Relaxed structures from a DFT study of these cases:
- solid Mn(C11H21Si2)2 (C11H21Si2 has SMILES C[Si](C)(C)c1cc[c-]([Si](C)(C)C)c1); molecular crystal
- gaseous Mn(C11H21Si2)2 (C11H21Si2 has SMILES C[Si](C)(C)c1cc[c-]([Si](C)(C)C)c1)

They can include metastable forms, forms that only their symmetry keeps from distorting, and reference structures, such as a clean host or a free molecule. Many lattices were held, and may come from another functional.

The crystal (Mn(C11H21Si2)2, net moment 20 μB), relaxed in rev-vdW-DF2 with the lattice free:
{"group": "P2_1/c", "cell": {"a": 10.528, "b": 12.873, "c": 20.085, "beta": 97.18}, "sites": [["C", "4e", 0.0256, 0.0658, 0.8793], ["C", "4e", 0.031, 0.7475, 0.8402], ["C", "4e", 0.0417, 0.7065, 0.2758], ["C", "4e", 0.0465, 0.046, 0.5929], ["C", "4e", 0.1483, 0.7254, 0.382], ["C", "4e", 0.1496, 0.7482, 0.098], ["C", "4e", 0.1604, 0.654, 0.2787], ["C", "4e", 0.1973, 0.2451, 0.5766], ["C", "4e", 0.2101, 0.5389, 0.5467], ["C", "4e", 0.215, 0.5039, 0.7489], ["C", "4e", 0.2157, 0.1815, 0.3808], ["C", "4e", 0.2196, 0.1363, 0.7131], ["C", "4e", 0.2289, 0.6647, 0.3445], ["C", "4e", 0.2402, 0.5804, 0.7001], ["C", "4e", 0.3116, 0.509, 0.8063], ["C", "4e", 0.3309, 0.5066, 0.9609], ["C", "4e", 0.3547, 0.6328, 0.7279], ["C", "4e", 0.3808, 0.0322, 0.8935], ["C", "4e", 0.3978, 0.5904, 0.7917], ["C", "4e", 0.4609, 0.6857, 0.4503], ["C", "4e", 0.4988, 0.6239, 0.3061], ["C", "4e", 0.4988, 0.6348, 0.1138], ["H", "4e", 0.0063, 0.0017, 0.3741], ["H", "4e", 0.0179, 0.5618, 0.9536], ["H", "4e", 0.0291, 0.2138, 0.2684], ["H", "4e", 0.0318, 0.5181, 0.3688], ["H", "4e", 0.0689, 0.1079, 0.84], ["H", "4e", 0.0853, 0.0812, 0.9274], ["H", "4e", 0.0903, 0.7316, 0.0498], ["H", "4e", 0.1128, 0.7005, 0.1369], ["H", "4e", 0.1176, 0.152, 0.3811], ["H", "4e", 0.1269, 0.5012, 0.0793], ["H", "4e", 0.133, 0.227, 0.0327], ["H", "4e", 0.1347, 0.0506, 0.2429], ["H", "4e", 0.1631, 0.5672, 0.4978], ["H", "4e", 0.1709, 0.093, 0.75], ["H", "4e", 0.1716, 0.7475, 0.4347], ["H", "4e", 0.1941, 0.0454, 0.0487], ["H", "4e", 0.1963, 0.6146, 0.2367], ["H", "4e", 0.2178, 0.231, 0.3362], ["H", "4e", 0.235, 0.5403, 0.9621], ["H", "4e", 0.2377, 0.2319, 0.4252], ["H", "4e", 0.2453, 0.1871, 0.1021], ["H", "4e", 0.248, 0.7223, 0.0935], ["H", "4e", 0.2635, 0.2065, 0.7377], ["H", "4e", 0.2716, 0.1963, 0.5581], ["H", "4e", 0.2982, 0.0867, 0.6998], ["H", "4e", 0.3138, 0.5519, 0.5481], ["H", "4e", 0.3208, 0.0471, 0.9336], ["H", "4e", 0.3393, 0.0753, 0.8485], ["H", "4e", 0.3537, 0.0409, 0.5066], ["H", "4e", 0.3951, 0.6871, 0.4889], ["H", "4e", 0.399, 0.6974, 0.7044], ["H", "4e", 0.4001, 0.5712, 0.9639], ["H", "4e", 0.4101, 0.0822, 0.18], ["H", "4e", 0.4231, 0.5756, 0.1142], ["H", "4e", 0.4477, 0.1521, 0.0268], ["H", "4e", 0.4541, 0.5894, 0.2586], ["H", "4e", 0.476, 0.6829, 0.0684], ["H", "4e", 0.477, 0.0644, 0.9091], ["H", "4e", 0.4791, 0.2057, 0.2036], ["H", "4e", 0.4793, 0.7331, 0.9366], ["H", "4e", 0.4819, 0.6159, 0.825], ["H", "4e", 0.4958, 0.685, 0.158], ["Mn", "4e", 0.1905, 0.6552, 0.8045], ["Si", "4e", 0.1071, 0.1698, 0.6358], ["Si", "4e", 0.1437, 0.6086, 0.6172], ["Si", "4e", 0.3377, 0.0747, 0.3832], ["Si", "4e", 0.3916, 0.6104, 0.3738]]}

A free molecule (22 C, 42 H, 1 Mn and 4 Si atoms, net moment 5 μB), relaxed in rev-vdW-DF2:
69
pbc="F F F"
H 2.31 3.504 1.667
H 1.675 3.888 3.282
H 0.589 3.24 2.027
H 3.804 2.062 4.635
H 4.476 1.686 3.027
H 3.98 0.367 4.111
H -0.288 0.971 3.962
H 0.83 1.518 5.237
H 0.909 -0.156 4.644
H 4.281 -1.679 -3.803
H 4.039 -2.598 -2.297
H 4.871 -1.028 -2.252
H 3.279 1.609 -2.722
H 1.525 1.564 -3.025
H 2.658 0.98 -4.264
H 0.051 -1.234 -3.175
H 0.963 -2.729 -2.87
H 1.231 -1.82 -4.374
H -0.886 1.224 -3.412
H -1.836 2.603 -4.007
H -2.657 1.101 -3.532
H -0.616 4.503 -1.818
H 0.388 3.148 -1.243
H -0.667 4.019 -0.108
H -3.7 4.212 -2.044
H -3.778 3.736 -0.329
H -4.491 2.685 -1.573
H -0.305 -3.555 2
H -1.576 -4.771 2.273
H -1.676 -3.188 3.074
H -4.57 -2.941 1.828
H -4.362 -4.496 0.983
H -4.783 -3.026 0.066
H -0.682 -3.649 -1.083
H -1.912 -4.923 -0.892
H -2.297 -3.446 -1.801
H 1.331 -1.71 2.477
H 1.519 -2.695 -0.009
H -1.686 1.966 1.692
H -1.842 -0.522 2.676
H 2.462 1.571 -0.168
H -2.28 -0.78 -1.658
C 1.605 3.172 2.447
C 3.722 1.383 3.771
C 0.745 0.889 4.336
C 4.05 -1.585 -2.73
C 2.469 1.017 -3.179
C 1.036 -1.715 -3.294
C -1.828 1.779 -3.276
C -0.596 3.635 -1.138
C -3.644 3.355 -1.354
C -1.388 -3.694 2.138
C -4.187 -3.41 0.909
C -1.757 -3.832 -0.922
C 1.617 -1.141 1.592
C 1.704 -1.659 0.279
C -1.841 1.06 1.105
C -1.936 -0.253 1.624
C 2.185 0.582 0.201
C -2.141 -0.388 -0.649
C 1.912 0.26 1.57
C 2.06 -0.594 -0.623
C -1.965 1.006 -0.329
C -2.122 -1.177 0.547
Si 1.991 1.422 3.028
Si 2.401 -0.72 -2.456
Si -2.006 2.444 -1.523
Si -2.358 -3.024 0.669
Mn -0.005 -0.023 0.054

A free molecule (22 C, 42 H, 1 Mn and 4 Si atoms, net moment 5 μB), relaxed in rev-vdW-DF2:
69
pbc="F F F"
H 3.937 2.009 0.88
H 4.073 3.464 -0.13
H 3.192 2.04 -0.734
H 2.873 5.233 2.128
H 2.746 3.795 3.173
H 1.311 4.797 2.865
H -0.071 4.732 0.023
H 0.706 3.816 -1.29
H 1.492 5.271 -0.629
H -1.34 -1.441 4.941
H 0.39 -1.257 5.304
H -0.332 -2.885 5.21
H 2.537 -2.06 3.18
H 2.038 -2.704 1.597
H 1.824 -3.684 3.065
H -1.037 -3.085 0.975
H -2.251 -2.594 2.178
H -1.243 -4.029 2.471
H 1.056 -3.551 -0.543
H 2.141 -4.333 -1.714
H 0.455 -3.99 -2.16
H 4.22 -1.99 -1.456
H 3.163 -1.214 -0.25
H 3.687 -0.31 -1.688
H 2.592 -1.091 -4.514
H 1.432 -2.427 -4.683
H 3.129 -2.77 -4.256
H -3.569 1.972 0.314
H -5.097 2.017 -0.6
H -3.63 2.751 -1.285
H -4.158 0.962 -3.836
H -5.556 0.192 -3.042
H -4.224 -0.807 -3.677
H -5.217 -1.152 -0.26
H -3.87 -2.145 -0.857
H -3.646 -1.12 0.579
H -1.368 2.719 1.257
H -2.176 0.335 2.18
H 1.365 1.304 -2.456
H -1.106 2.282 -2.101
H 2.188 0.277 1.918
H -1.312 -2.05 -1.619
C 3.396 2.646 0.163
C 2.224 4.387 2.405
C 0.899 4.381 -0.364
C -0.343 -1.877 4.765
C 1.768 -2.659 2.665
C -1.236 -3.008 2.057
C 1.326 -3.598 -1.61
C 3.367 -1.302 -1.33
C 2.294 -2.068 -4.1
C -4.005 1.9 -0.695
C -4.462 0.14 -3.168
C -4.125 -1.17 -0.412
C -0.711 1.895 1.537
C -1.14 0.633 2.012
C 0.473 0.714 -2.239
C -0.833 1.228 -2.064
C 1.149 0.606 1.861
C -0.934 -1.039 -1.788
C 0.716 1.902 1.432
C 0.013 -0.204 2.223
C 0.442 -0.716 -2.068
C -1.731 0.15 -1.778
Si 1.804 3.325 0.906
Si 0.049 -1.937 2.926
Si 1.858 -1.919 -2.275
Si -3.576 0.257 -1.51
Mn -0.027 0.055 -0.009
